Calculations on the B2 barium monosulfide(211) surface (terminated by half a layer of BaS over BaS) with r2SCAN+rVV10 yield a surface energy of 0.61 J/m².